First-principles data

YIrNiP2 (I-4m2) by DFT (PBEsol) -> density 9.102 g/cm³, mean distance to the nearest neighbour 2.431 Å, lattice constant a 3.906 Å, lattice constant c 9.606 Å, mean distance from the Y site to its 16 nearest neighbours 3.039 Å